Computed values

Calculations on WRh4Pt4 [P1] with r2SCAN meta-GGA yield an Im ε_inter at ħω = 3 eV of 19 and an Im ε_inter at ħω = 5 eV of 6.1. Calculations on Sc4Rh3Pd [R-3m] with r2SCAN meta-GGA yield an Im ε_inter at ħω = 3 eV of 6.2 and an Im ε_inter at ħω = 5 eV of 13. With r2SCAN meta-GGA, we obtain for Y2Ir4Ga3Ge [P-4m2, No. 115] an Im ε_inter at ħω = 3 eV of 13 and an Im ε_inter at ħω = 5 eV of 7.1. Calculations on YbRuIrSi2 [I-4m2] with r2SCAN meta-GGA yield an Im ε_inter at ħω = 3 eV of 9.8 and an Im ε_inter at ħω = 5 eV of 6.5. Calculations on Ni2Zn3Ge [Fd-3m, No. 227] with r2SCAN meta-GGA yield an Im ε_inter at ħω = 3 eV of 14 and an Im ε_inter at ħω = 5 eV of 9.2. With r2SCAN meta-GGA, we obtain for Ag3InGa3 [P63/mmc] an Im ε_inter at ħω = 3 eV of 6.8 and an Im ε_inter at ħω = 5 eV of 2.8. With r2SCAN meta-GGA, we obtain for Ca2ScS3 [P-3m1, No. 164] an Im ε_inter at ħω = 0.5 eV of 0.02, an Im ε_inter at ħω = 0.75 eV of 0.14, an Im ε_inter at ħω = 1 eV of 2.5, an Im ε_inter at ħω = 1.25 eV of 13, an Im ε_inter at ħω = 1.5 eV of 4.6 and an Im ε_inter at ħω = 2 eV of 1.2. With r2SCAN meta-GGA, we obtain for MgZn2Ga3 [Cmmm, No. 65] an Im ε_inter at ħω = 3 eV of 8.8 and an Im ε_inter at ħω = 5 eV of 1.6.